Simulation summary

crystal	case	method	remark	net Bader charge of the hafnium atom in the ground state [e]	net Bader charge of the core-ionized hafnium atom, core-hole charge included [e]	CLS_max − CLS_min for Hf 4f7/2 over like atoms (initial state) [eV]
hydroxylated monoclinic HfO2(-111), with 2.3 terminal OH and 2.3 bridging OH per nm²	surface Hf atom (bonded to 6 O, and to Cl of the adsorbate; 1.5 Å below the adsorbate-free surface's top heavy atom; one of 2 alike) beside intact adsorbed Si2Cl6, coverage 0.76 per nm²	r2SCAN on r2SCAN+rVV10 geometries	partly dissociated, with a bond stretched by over 18%; at best metastable, as a reacted form is lower	2.66	2.79	0.19